DFT results

r²SCAN predicts that a substitutional In impurity at the Ga site (next to 1 As and 3 P) in Ga3P2As (space group #186) (1 in 24) has a substitution energy E_sub of 0.4 eV.